Simulation summary

tetragonal BaMgSbF in P4/nmm, #129 was studied in r2SCAN+rVV10, where its net magnetization equals 0.0 Bohr magnetons per atom.
Within r2SCAN+rVV10, BeZnGe2As4 in I-42m is found to have a net magnetization of 0.0 Bohr magnetons per atom.
Within r2SCAN+rVV10, tetragonal V3Te2 in I4/mmm, #139 is found to have a net magnetization of 0.2 Bohr magnetons per atom.
Within r2SCAN, tetragonal Pd3Al in I4/mmm, #139 is found to have a net magnetization of 0.0 Bohr magnetons per atom.
monoclinic CaYMnNbO6 in Pc, #7 was studied in r2SCAN, where its net magnetization equals 0.0 Bohr magnetons per atom.
Within r2SCAN+rVV10, Ba2CeN2 in R-3m is found to have a net magnetization of 0.0 Bohr magnetons per atom.
Within r2SCAN+rVV10, rhombohedral CaCdS2 in R-3m, #166 is found to have a net magnetization of 0.0 Bohr magnetons per atom.
Within r2SCAN+U, triclinic Ni4Al4O4(AsO3)(AsO4)3 in P1, #1 is found to have a net magnetization of 0.0 Bohr magnetons per atom.
Within r2SCAN, tetragonal AgCd2AlO4 in I-42m, #121 is found to have a net magnetization of 0.0 Bohr magnetons per atom.
Within r2SCAN, monoclinic ScZrTa2C4 in P2/m, #10 is found to have a net magnetization of 0.0 Bohr magnetons per atom.
orthorhombic CaHf3N4 in Cmmm, #65 was studied in PBEsol, where its net magnetization equals 0.0 Bohr magnetons per atom.
rhombohedral Zr3C2 in R-3m, #166 was studied in r2SCAN+rVV10, where its net magnetization equals 0.0 Bohr magnetons per atom.
orthorhombic La9Ni5O19 in Fmm2, #42 was studied in HSE06 (remark: the magnetic order is undecided), where its net magnetization equals 0.0 Bohr magnetons per atom.
Within r2SCAN, Hf3WC4 in R-3m is found to have a net magnetization of 0.0 Bohr magnetons per atom.
monoclinic Ni4Al2Ti9O25 in P2_1/m, #11 was studied in r2SCAN, where its net magnetization equals 0.0 Bohr magnetons per atom.
Within r2SCAN, La9C48O8 in P-3m1 is found to have a net magnetization of 0.0 Bohr magnetons per atom.
cubic NiGe2F6 in Pa-3, #205 was studied in r2SCANh, where its net magnetization equals 0.0 Bohr magnetons per atom.
hexagonal Lu3YN4 in P6_3/mmc, #194 was studied in r2SCAN, where its net magnetization equals 0.0 Bohr magnetons per atom.
Within r2SCAN, tetragonal Ra2SrTi2O7 in I4/mmm, #139 is found to have a net magnetization of 0.0 Bohr magnetons per atom.
Within r2SCAN, rhombohedral GeB6 in R-3m, #166 is found to have a net magnetization of 0.0 Bohr magnetons per atom.
Within r2SCAN, tetragonal TaW4Sb in I4/mmm, #139 is found to have a net magnetization of 0.0 Bohr magnetons per atom.
Within r2SCAN, Mn2Fe7Si3 in P21/m is found to have a net magnetization of 1.9 Bohr magnetons per atom.
orthorhombic CaSnTeO6 in Pna2_1, #33 was studied in r2SCAN+rVV10, where its net magnetization equals 0.0 Bohr magnetons per atom.
rhombohedral LiCuO2 in R-3m, #166 was studied in r2SCAN, where its net magnetization equals 0.0 Bohr magnetons per atom.
tetragonal Pd4ZnAlI in P4/mmm, #123 was studied in r2SCAN, where its net magnetization equals 0.0 Bohr magnetons per atom.
Within HSE06, trigonal silicon telluride (Si2Te3) in P-3, #147 is found to have a net magnetization of 0.0 Bohr magnetons per atom.
Within r2SCAN, monoclinic HfZrAl19B42 in Pm, #6 is found to have a net magnetization of 0.0 Bohr magnetons per atom.
monoclinic HgCdZn(SH)S2Cl in Pm, #6 was studied in HSE06+D3, where its net magnetization equals 0.0 Bohr magnetons per atom.
PrFeB4 in I4/mmm was studied in r2SCAN (remark: 4f moments left out), where its net magnetization equals 0.0 Bohr magnetons per atom.
trigonal V9W3Au6C8 in P31m, #157 was studied in r2SCAN, where its net magnetization equals 0.0 Bohr magnetons per atom.
Within r2SCAN, triclinic Li10Mg9Ta4O24 in P1, #1 is found to have a net magnetization of 0.0 Bohr magnetons per atom.
tetragonal ordered MgTe0.5S0.5 in I-42d, #122 was studied in r2SCAN, where its net magnetization equals 0.0 Bohr magnetons per atom.